With r2SCAN+rVV10, we obtain for brookite TiO2(111) (Pbca, free-standing slab, 4 cation layers) (hkl in the 9.2 × 5.4 × 5.1 Å cell setting, 7 H2O/74 Å² adsorbed on each face) (remark: not checked against measurements) an effective coordination number in cation layer 1 (counted from the surface, mean of both faces) of 5.6 and an effective coordination number in cation layer 2 (counted from the surface, mean of both faces) of 5.8.
Calculations on a slab model of the monoclinic Hf0.5Zr0.5O2 (-111) surface (P21/c, free-standing, 3 cation layers) (alternating Hf and Zr planes, 4 O per surface per 44 Å² cell replaced by 2 F each) with r2SCAN+rVV10 (remark: not checked against measurements) yield an effective coordination number in cation layer 1 (counted from the face with the higher vacuum level) of 6.7, an effective coordination number in cation layer 2 (counted from the face with the higher vacuum level) of 6.8 and an effective coordination number in cation layer 3 (counted from the face with the higher vacuum level) of 6.6.
Calculations on a freestanding ZnO thin film with (0001) orientation and 6 cation layers derived from the wurtzite structure (P63mc) (NH2⁻/H⁺ adsorbed on the positive/negative polar surface, 1 of each per 2×2 supercell of area 36 Å²) with r2SCAN+rVV10 (remark: not checked against measurements) yield an effective coordination number in cation layer 1 (counted from the polarization's positive face) of 3.5, an effective coordination number in cation layer 2 (counted from the polarization's positive face) of 3.8, an effective coordination number in cation layer 3 (counted from the polarization's positive face) of 3.8, an effective coordination number in cation layer 4 (counted from the polarization's positive face) of 3.8, an effective coordination number in cation layer 5 (counted from the polarization's positive face) of 3.8 and an effective coordination number in cation layer 6 (counted from the polarization's positive face) of 3.7.